Computed values

DFT-HSE06 predicts that Zn3Hg2S4Te [Imm2] has a mean atomic volume of 23.9 Å3/atom.